Calculated properties

Calculations on BaPtAu4 (Cmmm) (2 GPa) with DFT (PBEsol) (remark: without LO-TO splitting) yield a highest Γ-point phonon frequency of 187 1/cm. Calculations on TaPdTe3S (Cm) (in the unit cell of PtPdTe3S) with r2SCAN+D3(BJ) (remark: without LO-TO splitting) yield a highest Γ-point phonon frequency of 282 1/cm.